First-principles data

compound & space group & system & method & remark & result \\
\hline
Ir3Zn2Ga & Cmmm, orthorhombic & - & PBEsol & - & electronic density of states near the Fermi level (within about 0.4 eV) 0.490 states/eV per atom \\
CaCoPdGe2 & I-4m2 & neutral Co vacancy, 25-atom cell & HSE12 & - & electronic density of states near the Fermi level (within about 0.4 eV) 0.335 states/eV per atom; DOS spin polarization near EF 3.81 %; cell spin magnetic moment 6.629 μB; highest spin magnetic moment among all atomic sites 1.886 μB \\
BaIrRhCu & R3m, rhombohedral & (11-20) slab, 8.7 Å film & PET-OMat-S (machine-learned potential) & - & surface energy γ 1.2 J/m² \\
KBa2BiO5 & Immm, orthorhombic & (010) slab, 12.9 Å film & HISS+SOC & - & conduction band minimum below the vacuum level 3.1 eV \\
BaMo3Te3 & P63/m & (0001) surface, 4.6 Å film & HSE06 & - & theoretical direct gap Eg,dir 1.626 eV \\
Cs2NaTiCl6 & Fm-3m & (110) surface, 7.3 Å film & LDA & - & magnetic moment per atom 0.1 μB/atom \\
CoPSe (cobalt phosphoselenide) & Pbca, orthorhombic & - & r²SCAN & - & theoretical direct gap Eg,dir 1.124 eV \\
Ca2Cu2Ga & - & (100) film, about 8 Å thick, with Mg for the outermost Ca & GAM & - & theoretical E_gap 0.0 eV \\
Hf4IrRh3As4 & P-43m, cubic & - & PBEsol & - & isotropic aggregate VS 2.315 km s⁻¹; ΘD (elastic) 294.2 K \\
Fe2IrAl3 & P4/mmm & (110) surface, 6.2 Å film & mBEEF & - & WF 4.9 eV \\
MgIrP & P31m, trigonal & - & r²SCAN+rVV10 & - & electronic density of states near the Fermi level (within about 0.4 eV) 0.226 states/eV per atom \\
half-Heusler MgPtSn & - & neutral Pt_Sn, 24-atom cell & r²SCAN & - & average nearest-neighbor outward relaxation at the defect site -0.007 Å; largest displacement of a host atom 0.082 Å \\
ordered Ge0.125Si0.875 & P2/c, monoclinic & neutral Ge_i, 32-atom cell, Si-rich & TPSS & doubtful: it includes the strain energy of another functional's geometry & formation energy 3.3 eV \\
Sr2InAs2 & Cmc2_1, orthorhombic & - & PBEsol & - & a-axis length 4.307 Å; lattice constant b 16.50 Å; c-axis length 8.381 Å; volumetric mass density 4.906 g/cm³; avg. NN distance rNN 2.873 Å; minimum distance between any two atoms 2.717 Å \\
LuRhSn & P-62m, hexagonal & (10-10) slab, 19.5 Å film & r²SCAN+SOC & doubtful: it includes the strain energy of another functional's geometry & surface energy γ 1.5 J/m² \\
Rh2AgSn2 & - & (100) film, about 11 Å thick (on the ordered crystal's own axes), with Co for the outermost Rh & LDA & - & WF 4.6 eV \\
KIrS2 & P-3m1, trigonal & (11-20) slab, 11.0 Å film & MS-PBEl & - & ionization energy 3.2 eV \\
MgAu2Ga & P63/mmc & (10-10) surface, 3.8 Å film & PBEsol & - & WF 4.3 eV \\
La2Ni2Ga & C2/c, monoclinic & In_Ga, 1 in 6 & r²SCAN+SOC & - & electronic density of states near the Fermi level (within about 0.4 eV) 0.710 states/eV per atom \\
Ta4MoCr & P4/mmm, tetragonal & (110) slab, 6.7 Å film & HSE06 & - & WF 4.8 eV \\
Pd2In3 & P-3m1, trigonal & Y_In (11-fold site), 1 in 18 & HSE06 & - & substitution energy -0.6 eV \\
Ti2RuFe2IrZnGa & I2_12_12_1, orthorhombic & - & LDA & - & electronic density of states near the Fermi level (within about 0.4 eV) 0.877 states/eV per atom; DOS spin polarization near EF -49.92 %; highest spin magnetic moment among all atomic sites 1.046 μB \\
Pt8Sn & I4/mmm & (001) surface, 7.9 Å film & r²SCAN+SOC & - & electronic density of states near the Fermi level (within about 0.2 eV) 0.953 states/eV per atom \\
Ba2As & Fm-3m, cubic & (110) slab, 10.9 Å film & r²SCAN+SOC & - & electronic density of states near the Fermi level (within about 0.2 eV) 0.691 states/eV per atom \\